{"formula": "WO2F2", "sg": "Cmcm", "xc": "r2SCAN and r2SCAN+rVV10", "max. polar LO freq. [1/cm]": 1005}
{"formula": "La(SeO3)F", "sg": "P-1", "xc": "r²SCAN", "max. polar LO freq. [1/cm]": 878}
{"formula": "As2Se3", "sg": "P-3m1", "xc": "r2SCAN and r2SCAN+rVV10", "max. polar LO freq. [1/cm]": 240}
{"formula": "strontium calcium tin selenide (Sr2CaSnSe4)", "sg": "P2/m", "xc": "r2SCAN and r2SCAN+rVV10", "max. polar LO freq. [1/cm]": 227}
{"formula": "FeCrV2O8", "sg": "C2/m", "xc": "r2SCAN+U and HSE06", "max. polar LO freq. [1/cm]": 1049}
{"formula": "calcium yttrium copper sulfide (CaYCuS3)", "sg": "Cmcm", "xc": "r²SCAN", "max. polar LO freq. [1/cm]": 334}
{"formula": "MnCr(PO4)2", "sg": "P21/m", "xc": "r2SCAN+U and HSE06", "max. polar LO freq. [1/cm]": 1239}
{"formula": "CsAuF4", "sg": "Immm", "xc": "r²SCAN", "max. polar LO freq. [1/cm]": 627}